crystal	space group	case	method	remark	result
trigonal Cr2SbTe6	P-31m	(11-20) face, 3.5 Å film	r²SCAN	not the ground state	magnetic moment 0.78 μB per atom
rhombohedral Mg2SbAsSe6	R3	-	DFT-LDA	-	volume 24.2 Å³ per atom
SrPdZnSn2	-	(100) film, about 9 Å thick (on the ordered crystal's own axes)	r²SCAN	doubtful	density of states within about 0.2 eV of the Fermi level 0.501 states/eV per atom
Mg3ZnAl3Ge2	P31m	neutral Al vacancy, 27-atom cell	r²SCAN	-	mean outward shift of the defect site's first shell of neighbours -0.051 Å; largest shift of a host atom 0.267 Å